Calculated properties

crystal; symmetry; case; method; bulk modulus [GPa]; measured
Cd₃MgS₂Se₂; #156; -; PBEsol+D3; 64; -
Cd3SSeTe; P3m1; -; PET-MAD-S 1.6 (machine-learned potential); 46; -
NaH2Sb3O9; P-1; -; SevenNet-l3i5 (machine-learned potential); 31; -
AgAsS2; R-3m; -; PBE+D3(BJ); 82; -
In₂Zn₃Ni₃; #25; -; MACE-MPA-0 (machine-learned potential); 98; -
fcc elemental rhodium; -; -; GGA-PBE; 258; bulk modulus 276 GPa (fcc, 298 K, annealed)
Zn₂HgCdTe₄; #156; -; Stillinger-Weber (force field); 48; -
Cd3SeTe2; P3m1; -; Stillinger-Weber (force field); 46; -
BiSrO₂Cl; #63; -; LDA; 53; -
InTe; Fm-3m; -; PBE+D3; 45; bulk modulus 69.7 GPa (6-coordinate)
Al₂LiNaSe₄; #20; -; MACE-MPA-0 (machine-learned potential); 28; -
WSnTe₄; #10; -; rev-vdW-DF2; 34; -
4H-germanium carbide; #186; P63mc configuration 2 prior to optimization; r²SCAN; 190; -
In₂TeSe; #160; -; PET-OMat-S+D3(BJ) (machine-learned potential); 25; -
wurtzite InP; P63mc; -; GFN1-xTB (tight binding); 68; InP (cubic, F-43m): bulk modulus 71 GPa
Ti₂WRuO₈; #8; -; PET-MAD-S 1.6 (machine-learned potential); 165; -